First-principles data

* Sr4B2O6BrCl (P3m1): MACE-MPA-0+D3(BJ) (machine-learned potential) elastic modulus C44 16.06 GPa, isotropic Poisson ratio (VRH) 0.300, polycrystalline longitudinal sound velocity 5.007 km s⁻¹, S-wave velocity of the polycrystalline material 2.675 km s⁻¹, elastic-constant Debye temperature T_D 342.4 K